Computed values

Task: estimate the r2SCAN result for CaNiCuZn in R3m, No. 160.
Answer: mean Bader charge (Ca) 1.38 e, mean Bader charge (Ni) -0.69 e, mean Bader charge (Cu) -0.53 e and mean Bader charge (Zn) -0.16 e

Q: What does r2SCAN give for Y2PO in Pmmn, No. 59?
A: The mean Bader charge (Y) is 1.82 e, the mean Bader charge (P) is -2.17 e and the mean Bader charge (O) is -1.46 e.

Q: What does r2SCAN+rVV10 give for GaGeBr in Cmcm, No. 63?
A: The mean Bader charge (Ga) is 0.72 e, the mean Bader charge (Ge) is -0.20 e and the mean Bader charge (Br) is -0.52 e.

Task: estimate the r2SCAN result for BaAlTaO5 in C2/c, No. 15.
Answer: mean Bader charge (Ba) 1.61 e, mean Bader charge (Al) 2.56 e, mean Bader charge (Ta) 3.06 e and mean Bader charge (O) -1.45 e

Q: What does r2SCAN give for KCu3Te2 in C2/m, No. 12?
A: The mean Bader charge (K) is 0.80 e, the mean Bader charge (Cu) is 0.17 e and the mean Bader charge (Te) is -0.66 e.

Task: estimate the r2SCAN+rVV10 result for SrSbAs in Cm, No. 8.
Answer: mean Bader charge (Sr) 1.39 e, mean Bader charge (Sb) -0.45 e and mean Bader charge (As) -0.94 e

Q: What does r2SCAN give for Zr3TaPd12 in P4/mmm?
A: The mean Bader charge (Zr) is 1.80 e, the mean Bader charge (Ta) is 1.52 e and the mean Bader charge (Pd) is -0.58 e.

Q: What does r2SCAN give for Ca4PtZn in C2/c, No. 15?
A: The mean Bader charge (Ca) is 1.20 e, the mean Bader charge (Pt) is -2.36 e and the mean Bader charge (Zn) is -2.42 e.

Task: estimate the r2SCAN result for SrNb8O14 in Pbam.
Answer: mean Bader charge (Sr) 1.69 e, mean Bader charge (Nb) 2.01 e and mean Bader charge (O) -1.27 e

Task: estimate the r2SCAN+rVV10 result for La3AlS6 in Cmc2_1, No. 36.
Answer: mean Bader charge (La) 1.95 e, mean Bader charge (Al) 2.34 e and mean Bader charge (S) -1.37 e

Task: estimate the r2SCAN result for TiCoIn in Cmcm, No. 63.
Answer: mean Bader charge (Ti) 1.32 e, mean Bader charge (Co) -1.14 e and mean Bader charge (In) -0.18 e

Q: What does r2SCAN give for Sc2FeGa in P4/mmm, No. 123?
A: The mean Bader charge (Sc) is 1.39 e, the mean Bader charge (Fe) is -1.44 e and the mean Bader charge (Ga) is -1.34 e.